An O atom (bonded to 1 In and 2 Zn at 1.92 to 2.06 Å) in amorphous mixed oxide of indium, gallium and zinc in the atomic proportions 2:3:1 (pristine structure from quench run 6) was studied in LAK on r2SCAN geometries (remark: such values missed their lab check; a learned potential made the glass), where its electric quadrupole coupling constant C_Q of the O-17 nucleus equals 3.52 MHz.